Computed values

few-layer WS2 (5 layers, stacked AbA BaB AbA BaB AbA) (sites lettered from the bottom, anions in capitals) was studied in LDA (remark: not checked against measurements), where its in-plane lattice parameter a constrained to the monolayer value equals 3.131 Å, its electrostatic potential jump from the vacuum below to the vacuum above equals 0.0 mV and its out-of-plane 2D polarisation (positive upwards) equals 0.000 pC/m.
a 5-layer stack of BN in Ab Ca Ac Ca Ab stacking (sites lettered from the bottom, anions in capitals) was studied in rev-vdW-DF2 (remark: not checked against measurements), where its in-plane lattice parameter a constrained to the monolayer value equals 2.509 Å, its areal binding energy per interlayer interface equals 21.26 meV/Å^2, its electrostatic potential jump from the vacuum below to the vacuum above equals 0.0 mV and its out-of-plane 2D polarisation (positive upwards) equals 0.000 pC/m.
Within optB86b-vdW, a 5-layer stack of WSe2 in AbA BaB CbC BcB CbC stacking (sites lettered from the bottom, anions in capitals) (remark: not checked against measurements) is found to have an in-plane lattice parameter a constrained to the monolayer value of 3.297 Å, an areal binding energy per interlayer interface of 25.28 meV/Å^2, an electrostatic potential jump from the vacuum below to the vacuum above of 50.7 mV and an out-of-plane 2D polarisation (positive upwards) of 0.449 pC/m.
a 4-layer MoS2 slab with an AbA-CaC-AcA-CbC stacking sequence (sites lettered from the bottom, anions in capitals) was studied in rev-vdW-DF2 (remark: not checked against measurements), where its in-plane lattice parameter a constrained to the monolayer value equals 3.163 Å, its areal binding energy per interlayer interface equals 22.68 meV/Å^2, its electrostatic potential jump from the vacuum below to the vacuum above equals 0.0 mV and its out-of-plane 2D polarisation (positive upwards) equals 0.000 pC/m.